DFT results

- Bi2ScGaO6 (P21/c): r²SCAN electron density of states mass 0.81 m_e, effective density of conduction states at 300 K 1.8e+19 per cm³, distance to the next conduction band 0.12 eV, hole mass 1.6 m_e, hole density of states mass 2.9 m_e, effective density of valence states at 300 K 1.3e+20 per cm³